[r²SCAN + SOC] Ba2ZrO4 in Pbam: r2SCAN band gap with spin-orbit coupling = 3.50 eV
[r²SCAN + SOC] LaBiO3 in P21/m: r2SCAN band gap with spin-orbit coupling = 3.07 eV
[r²SCAN + SOC] Ba2(HF)3(AsF6)(BF4)2F in P63/mmc: r2SCAN band gap with spin-orbit coupling = 6.64 eV
[r²SCAN + SOC] KLi2AsS4 in I-42m: r2SCAN band gap with spin-orbit coupling = 2.18 eV